Calculated properties

DFT-PBEsol gives Fe (No. 225) (remark: doubtful) a largest spin moment on one atom of 0.377 μB. In experiments on Fe (γ (fcc), Fm-3m), the ordered moment is 0.7 μB (for Fe, approximate, metastable γ-Fe at low temperature).